First-principles data

Calculations on a vacancy of Al in wurtzite AlN (P63mc) (net spin 2 μB at charge +1 and 3 μB at charge 0) with r²SCAN (remark: may be a broken-symmetry spin state; such values missed their lab check) yield a relaxation energy (charge +1, from the geometry of charge 0) of 0.39 eV, a Huang Rhys factor (charge +1, from the geometry of charge 0) of 5.6, an effective phonon energy (charge +1, along the +1/0 configuration coordinate) of 51 meV, a relaxation energy (charge 0, from the geometry of charge +1) of 0.40 eV, a Huang Rhys factor (charge 0, from the geometry of charge +1) of 5.7 and an effective phonon energy (charge 0, along the +1/0 configuration coordinate) of 52 meV.

With HISS, we obtain for Au on Si's site in 4H-SiC (P63mc) (on the hexagonal site of Si, net spin 3 μB at charge 0 and 2 μB at charge -1) (remark: such values missed their lab check) a relaxation energy (charge 0, from the geometry of charge -1) of 0.29 eV, a Huang Rhys factor (charge 0, from the geometry of charge -1) of 6.1, an effective phonon energy (charge 0, along the 0/-1 configuration coordinate) of 37 meV, a relaxation energy (charge -1, from the geometry of charge 0) of 0.29 eV, a Huang Rhys factor (charge -1, from the geometry of charge 0) of 6.0 and an effective phonon energy (charge -1, along the 0/-1 configuration coordinate) of 38 meV.

Calculations on Cu on Ga's site in beta-Ga2O3 (C2/m) (on the Ga site with 6 O neighbours at a mean 2.00 Å, net spin 3 μB at charge +1 and 2 μB at charge 0) with HSE06 (remark: from an extrapolated curve; such values missed their lab check) yield a relaxation energy (charge +1, from the geometry of charge 0) of 0.82 eV and a Huang Rhys factor (charge +1, from the geometry of charge 0) of 19.

Calculations on the oxygen-hydrogen pair (Oᵢ–Hᵢ) in InGaZnO₄ (indium gallium zinc oxide) (P2/m, #10) (with its cations ordered, net spin 1 μB at charge 0 and 0 μB at charge -1) with HSE06 (remark: one charge is never the lowest (negative U); such values missed their lab check) yield a relaxation energy (charge 0, from the geometry of charge -1) of 0.97 eV, a Huang Rhys factor (charge 0, from the geometry of charge -1) of 43, an effective phonon energy (charge 0, along the 0/-1 configuration coordinate) of 18 meV, a relaxation energy (charge -1, from the geometry of charge 0) of 1.67 eV, a Huang Rhys factor (charge -1, from the geometry of charge 0) of 53 and an effective phonon energy (charge -1, along the 0/-1 configuration coordinate) of 28 meV.

Calculations on a molybdenum-for-gallium substitution (Mo_Ga) in wurtzite GaN (P6₃mc, #186) (net spin 1 μB at charge +2 and 2 μB at charge +1) with DD-r2SCAN (remark: such values missed their lab check) yield a relaxation energy (charge +2, from the geometry of charge +1) of 0.65 eV, a Huang Rhys factor (charge +2, from the geometry of charge +1) of 10, an effective phonon energy (charge +2, along the +2/+1 configuration coordinate) of 58 meV, a relaxation energy (charge +1, from the geometry of charge +2) of 0.65 eV, a Huang Rhys factor (charge +1, from the geometry of charge +2) of 10 and an effective phonon energy (charge +1, along the +2/+1 configuration coordinate) of 57 meV.

Calculations on a vacancy of Si in alpha-quartz SiO2 (P3221) (net spin 0 μB at charge 0 and 1 μB at charge -1, in a metastable form at charge -1) with DD-r2SCAN (remark: a lower electronic state was found; one charge is never the lowest (negative U); from an extrapolated curve; such values missed their lab check) yield a relaxation energy (charge -1, from the geometry of charge 0) of 5.09 eV.

Calculations on Rh on Al's site in α-Al2O3 (R-3c) (net spin 2 μB at charge -2 and 1 μB at charge -3) with r²SCAN (remark: one charge is never the lowest (negative U); such values missed their lab check) yield a relaxation energy (charge -2, from the geometry of charge -3) of 2.84 eV.

Calculations on the fluorine-vacancy pair (Fᵢ–V_Ge) in zinc-blende Si₀.₅Ge₀.₅ (an ordered alloy, net spin 2 μB at charge -1 and 1 μB at charge -2) with DD-r2SCAN (remark: the spin is unsure; such values missed their lab check) yield a relaxation energy (charge -1, from the geometry of charge -2) of 0.15 eV, a Huang Rhys factor (charge -1, from the geometry of charge -2) of 15, an effective phonon energy (charge -1, along the -1/-2 configuration coordinate) of 10 meV, a relaxation energy (charge -2, from the geometry of charge -1) of 0.17 eV, a Huang Rhys factor (charge -2, from the geometry of charge -1) of 13 and an effective phonon energy (charge -2, along the -1/-2 configuration coordinate) of 12 meV.

Calculations on Mn on Hf's site in HfZrO4 (Pc) (net spin 2 μB at charge +1 and 3 μB at charge 0) with r²SCAN (remark: the spin is unsure; may be a broken-symmetry spin state; from an extrapolated curve; such values missed their lab check) yield a relaxation energy (charge +1, from the geometry of charge 0) of 0.77 eV and a Huang Rhys factor (charge +1, from the geometry of charge 0) of 23.

With r²SCAN, we obtain for the oxygen-selenium pair (Oᵢ–Se_Si) in diamond cubic Si (net spin 0 μB at charge +2 and 1 μB at charge +1) (remark: such values missed their lab check) a relaxation energy (charge +2, from the geometry of charge +1) of 0.04 eV, a Huang Rhys factor (charge +2, from the geometry of charge +1) of 1.5, an effective phonon energy (charge +2, along the +2/+1 configuration coordinate) of 27 meV, a relaxation energy (charge +1, from the geometry of charge +2) of 0.04 eV, a Huang Rhys factor (charge +1, from the geometry of charge +2) of 1.5 and an effective phonon energy (charge +1, along the +2/+1 configuration coordinate) of 26 meV.

Calculations on interstitial Ru in monoclinic HfO2 (P21/c) (net spin 1 μB at charge -1 and 0 μB at charge -2) with HSE06 (remark: one charge is never the lowest (negative U); such values missed their lab check) yield a relaxation energy (charge -1, from the geometry of charge -2) of 0.98 eV, a Huang Rhys factor (charge -1, from the geometry of charge -2) of 27, an effective phonon energy (charge -1, along the -1/-2 configuration coordinate) of 29 meV, a relaxation energy (charge -2, from the geometry of charge -1) of 0.95 eV, a Huang Rhys factor (charge -2, from the geometry of charge -1) of 27 and an effective phonon energy (charge -2, along the -1/-2 configuration coordinate) of 29 meV.

With HSE06, we obtain for the hydrogen-phosphorus pair (Hᵢ–P_Si) in beta-Si₃N₄ (net spin 0 μB at charge 0 and 1 μB at charge -1) (remark: it has rearranged away from the named sites; one charge is never the lowest (negative U); such values missed their lab check) a relaxation energy (charge 0, from the geometry of charge -1) of 2.05 eV, a Huang Rhys factor (charge 0, from the geometry of charge -1) of 30, an effective phonon energy (charge 0, along the 0/-1 configuration coordinate) of 65 meV, an effective phonon energy (charge -1, along the 0/-1 configuration coordinate) of 36 meV and an emission width at 0 K (hole capture at charge -1) of 0.62 eV.